Computed values

ωB97M-V/C-PCM//B3LYP-D4 run on HF attack on a Si(OSiH3)F2-OSiH3 cluster representing SiO2 with Si–O bond rupture in aqueous medium, 3 additional explicit water molecules, 1 M etchant, associative mechanism (remark: this method missed its lab check) finished: Gibbs energy barrier at 25 °C (largest rise from the reactants or any minimum reached first) = 49.2 kJ/mol, log10 of the Eyring rate per bond in s⁻¹ (25 °C, 1 mol/L of etchant) = 4.2
PBE0-D3(BJ)/SMD//B3LYP-D4 run on HF-aided breaking of the Si-F bond of Si(OH)2F-F by H2O under aqueous conditions, 3 extra explicit H2O, [etchant] = 1 M, associative alternative to the lowest pathway found (remark: this method missed its lab check) finished: Gibbs energy barrier at 25 °C (largest rise from the reactants or any minimum reached first) = 56.8 kJ/mol
LC-ωPBE-D3(BJ)/SMD//B3LYP-D4 run on Si–N scission by H2O (aq, H3PO4-assisted) at corner Si(OH)-NH of cage Si4(NH)6 (Si3N4 cluster model, H at other corners), 3 additional explicit water molecules, 1 M etchant, associative mechanism (remark: this method missed its lab check; ωB97M-V's Si-N barriers are far below those from measured etch rates) finished: Gibbs energy barrier at 25 °C (largest rise from the reactants or any minimum reached first) = 52.3 kJ/mol, log10 of the Eyring rate per bond in s⁻¹ (25 °C, 1 mol/L of etchant) = 3.6
ωB97M-V/C-PCM//B3LYP-D4 run on the aqueous cleavage of the Si-N bond of Si(OH)2-NH in the ring Si(OH)2NH(SiH2NH)2 (a cluster model of silicon nitride) by HF2⁻, 3 further explicit waters, etchant at 1 mol/L, an alternative to the lowest path found, associative path (remark: this method missed its lab check; ωB97M-V's Si-N barriers are far below those from measured etch rates) finished: Gibbs energy barrier at 25 °C (largest rise from the reactants or any minimum reached first) = 72.2 kJ/mol